formula  case  method  remark  result
siloxane-reconstructed bare α-quartz SiO$_{2}$(0001) after addition of HCl at 7.0 nm⁻²  recoil ejection of H from the surface, kick along the outward normal to the H atom and not to its ligands, which has 1 H-Cl bond to the surface or its ligands and lies 0.05 Å below the highest atom, 1.44 nm² cell at 0 K  r2SCAN molecular dynamics  not checked against measurements  estimated outward kinetic energy of the ejected H atom after a recoil of 6.211 eV 0.23 eV; estimated outward kinetic energy of the ejected H atom after a recoil of 6.685 eV 0.85 eV
hydroxylated monoclinic HfO2(-111), with 2.3 terminal OH, 2.3 bridging OH and 2.3 H2O per nm²  recoil ejection of H from the surface, outermost H atom with 1 H-O bond to the surface, recoil along the outward surface normal, 1.31 nm² cell, 0 K  r2SCAN molecular dynamics  not checked against measurements  estimated outward kinetic energy of the ejected H atom after a recoil of 5.961 eV 0.21 eV; estimated outward kinetic energy of the ejected H atom after a recoil of 7.427 eV 1.86 eV
AlN(0001) surface with NH$_{2}$ on 75 % of the outermost Al atoms and NH$_{3}$ on the remaining 25 %  recoil ejection of H from the surface, outermost H atom with 1 H-N bond to the surface, recoil along the outward surface normal, 1.00 nm² cell, 0 K  r2SCAN molecular dynamics  not checked against measurements  estimated outward kinetic energy of the ejected H atom after a recoil of 5.737 eV 0.18 eV; estimated outward kinetic energy of the ejected H atom after a recoil of 7.251 eV 1.88 eV
initially clean Cu(111) with 9.1 H atoms added per nm²  recoil ejection of H from the surface, topmost H, bonded to 3 Cu atoms of the slab, initial velocity along the outward normal, 0.66 nm² supercell, T = 0 K  r2SCAN molecular dynamics  not checked against measurements  estimated outward kinetic energy of the ejected H atom after a recoil of 2.72 eV 0.07 eV; estimated outward kinetic energy of the ejected H atom after a recoil of 3.992 eV 1.35 eV
H-terminated Si(110) with an additional 1.6 H per nm²  recoil ejection of H from the surface, outermost H atom with 1 H-Si bond to the surface, recoil along the outward surface normal, 1.25 nm² cell, 0 K  r2SCAN molecular dynamics  not checked against measurements  estimated outward kinetic energy of the ejected H atom after a recoil of 3.901 eV 0.11 eV; estimated outward kinetic energy of the ejected H atom after a recoil of 5.396 eV 1.67 eV